Calculated properties

compound; space group; functional; remark; formation enthalpy [eV atom⁻¹]
Ag2Co6CuIrAl6; I4mm; AM05; doubtful: it includes the strain energy of another functional's geometry; -0.06